DFT results

monoclinic ordered CdSe₀.₂₅Te₀.₇₅ in Pc, no. 7, Vac_{Cd}⁰ (site 1 of 4), 32-atom cell, chemical potentials of the pure elements / r2SCAN (remark: doubtful: it includes the strain energy of another functional's geometry) / ΔEf: 2.84 eV
hexagonal Ba₅Al₅Si in P6̄m2, no. 187, Vac_{Ba}⁰ (16-fold site), 44-atom cell, chemical potentials of the pure elements / PET-MAD-S 1.6 (machine-learned potential) / ΔEf: 1.45 eV
orthorhombic RbPdCuF₅ in Imma, no. 74, Vac_{Pd}⁰, 32-atom cell, chemical potentials of the pure elements / PBEsol / ΔEf: 1.32 eV
Na2LaTlI6 in R3, neutral La-on-Na antisite (site 2 of 2), 30-atom cell, from the pure elements / MS0 (remark: doubtful: it includes the strain energy of another functional's geometry) / ΔEf: 1.07 eV
Hf2Zn3In in Fmmm, neutral Zn vacancy (next to 6 Hf, 1 In and 4 Zn), 36-atom cell, from the pure elements / r2SCAN / ΔEf: 1.83 eV
trigonal ordered In₀.₂₅Ga₀.₇₅P₀.₅As₀.₅ in P3m1, no. 156, Vac_{P}⁰ (next to 1 Ga and 3 In), 32-atom cell, chemical potentials of the pure elements / PET-OMat-S (machine-learned potential) / ΔEf: 1.95 eV
rhombohedral Rb₂MnHgCl₆ in R3̄, no. 148, Vac_{Cl}⁰, 30-atom cell, chemical potentials of the pure elements / LDA (remark: not the ground state; doubtful: it includes the strain energy of another functional's geometry) / ΔEf: 1.86 eV
orthorhombic SrCo₂GeN in Cmcm, no. 63, Vac_{Co}⁰, 30-atom cell, chemical potentials of the pure elements / r2SCAN (remark: doubtful: the cells may be in different spin or electronic states, so their differences needn't come from the stated change) / ΔEf: 0.77 eV
MgZn6O7 in Imm2, neutral Zn vacancy (site 2 of 3), 28-atom cell, from the pure elements / optB88-vdW (remark: doubtful: it includes the strain energy of another functional's geometry) / ΔEf: 6.30 eV
orthorhombic BaCaZnTe₃ in Cmcm, no. 63, Vac_{Te}⁰ (6-fold site), 36-atom cell, chemical potentials of the pure elements / PET-OMat-S+D3(BJ) (machine-learned potential) / ΔEf: 2.91 eV
InAl2N3 in R3, neutral Al vacancy (site 2 of 2), 24-atom cell, from the pure elements / r2SCAN / ΔEf: 9.54 eV
Zn4Se3Te in Amm2, neutral Zn vacancy (next to 4 Se), 32-atom cell, from the pure elements / r2SCAN / ΔEf: 3.27 eV
hexagonal Sc₆ZnBi₂ in P6̄2m, no. 189, Hᵢ⁰, 27-atom cell, chemical potentials of the pure elements / r2SCAN / ΔEf: -1.01 eV
Ca2CoPt3Si4 in P-4m2, neutral Si vacancy (site 1 of 3), 30-atom cell, from the pure elements / BEEF-vdW (remark: doubtful: it includes the strain energy of another functional's geometry) / ΔEf: 0.82 eV
hexagonal Ti₅Sn₄ in P6₃/mcm, no. 193, Vac_{Sn}⁰ (9-fold site), supercell of 36 atoms, under titanium-rich conditions / PBEsol / ΔEf: 2.82 eV
Ta4Al2CN in P-3m1, neutral O interstitial, 32-atom cell, from the pure elements / r2SCAN / ΔEf: -2.34 eV
rhombohedral Zn₂Ga₃Al₆ in R3̄m, no. 166, Vac_{Ga}⁰ (site 1 of 2), 44-atom cell, chemical potentials of the pure elements / r2SCAN / ΔEf: 0.13 eV
tetragonal BaSr₂Hf₃O₉ in P4/mmm, no. 123, Vac_{Hf}⁰ (site 2 of 2), 30-atom cell, chemical potentials of the pure elements / PBEsol / ΔEf: 17.10 eV
In3As2Sb in P63mc, neutral As-on-Sb antisite, 36-atom cell, from the pure elements / r2SCAN+D3(BJ) (remark: doubtful: it includes the strain energy of another functional's geometry) / ΔEf: -0.39 eV
Au3Ag2In in Pmmn, neutral In-on-Ag antisite, 24-atom cell, from the pure elements / PET-OMat-S (machine-learned potential) / ΔEf: 0.03 eV
tetragonal PdZn₈ in I4/mmm, no. 139, Hᵢ⁰, supercell of 27 atoms, under zinc-rich conditions / PBEsol / ΔEf: 1.03 eV
trigonal ordered Sn₀.₇₅Ge₀.₂₅S₀.₂₅Se₁.₇₅ in P3m1, no. 156, Vac_{Se}⁰ (site 3 of 7), 48-atom cell, chemical potentials of the pure elements / rVV10 (remark: doubtful) / ΔEf: 0.13 eV
monoclinic Sb₂STe₂ in Cm, no. 8, Vac_{S}⁰ (6-fold site), 30-atom cell, chemical potentials of the pure elements / HSE06+D3(BJ) (remark: doubtful: it includes the strain energy of another functional's geometry) / ΔEf: 1.87 eV
tetragonal VAu₆Ag in P4/mmm, no. 123, Va_{Au}⁰ (next to 4 Ag and 8 Au), 32-atom cell, chemical potentials of the pure elements / PBEsol / ΔEf: 0.70 eV
orthorhombic SrPtCuAl₅ in Imm2, no. 44, Alᵢ⁰, 32-atom cell, chemical potentials of the pure elements / optB88-vdW (remark: doubtful: it includes the strain energy of another functional's geometry) / ΔEf: 2.18 eV
InGa3S4 in R3m, neutral In-on-S antisite (site 2 of 4), 32-atom cell, from the pure elements / PBEsol+D3 (remark: doubtful: it includes the strain energy of another functional's geometry) / ΔEf: 2.87 eV
tetragonal CrNi₁₄Cu in P4/mmm, no. 123, Cr_{Ni}⁰ (site 1 of 5), 32-atom cell, chemical potentials of the pure elements / PBEsol (remark: doubtful) / ΔEf: -0.49 eV
orthorhombic TaNiTe₂ in Pmna, no. 53, Taᵢ⁰, 32-atom cell, chemical potentials of the pure elements / MACE-MPA-0 (machine-learned potential) (remark: doubtful: it includes the strain energy of another functional's geometry) / ΔEf: 2.23 eV
Pb4Sn2Se3Te3 in P1, neutral Pb vacancy (site 4 of 4), 24-atom cell, from the pure elements / PBEsol / ΔEf: 1.47 eV
tetragonal LaCoGa₆ in P4/mmm, no. 123, Vac_{Ga}⁰ (next to 2 Co and 3 Ga), 32-atom cell, chemical potentials of the pure elements / HSE06 (remark: doubtful: it includes the strain energy of another functional's geometry) / ΔEf: 1.70 eV
tetragonal Ru₂IrCuAl₄ in P4/mmm, no. 123, Vac_{Ir}⁰, 32-atom cell, chemical potentials of the pure elements / LDA (remark: doubtful: it includes the strain energy of another functional's geometry) / ΔEf: 2.29 eV
trigonal Rh₂Cu in P3̄m1, no. 164, Vac_{Cu}⁰, supercell of 27 atoms, under rhodium-rich conditions / HSE06 (remark: doubtful: it includes the strain energy of another functional's geometry) / ΔEf: 1.84 eV